clean RuAl(110) surface, C atom (bonded to 3 H and N; one of 3 alike) of intact adsorbed AlH3(NMe3), at a coverage of 1.00/nm² by r2SCAN ΔSCF on r2SCAN+rVV10 geometries (remark: its lab check passed, but had no case like this; partly dissociated, with a bond stretched by over 18%; the hole is probably overscreened in this small cell; a charge-transfer final state, so the main line may lie higher) -> C 1s core-level binding energy relative to E_F (calibrated against one experimental peak) 286.82 eV